compound; space group; case; method; result
CoFePd₂(1 0 0) surface; I4/mmm, #139; thickness t = 7.5 Å; DFT (r2SCAN); "density of states within about 0.2 eV of the Fermi level 0.742 states/eV per atom; spin polarisation near the Fermi level -66.79 %; largest spin moment on one atom 3.365 μB"
Ag₄GaSn; C2/m, #12; neutral Sn self-interstitial, 24 atoms/cell; DFT (r2SCAN); density of states within about 0.4 eV of the Fermi level 0.272 states/eV per atom
Ga6AlAs5Sb2; R3m; Cd substituting for Al, 1 in 4; DFT (r2SCAN); "lattice constant a 4.101 Å; lattice constant c 71.01 Å; mean distance from the doped site to its 4 nearest neighbours 2.716 Å; change in volume per atom 0.252 %"
BaO₈S₂Zn; P3̄, #147; neutral S self-interstitial, pure-element reservoirs, 36-atom supercell; r2SCAN+D3(BJ)-ATM; formation energy 3.59 eV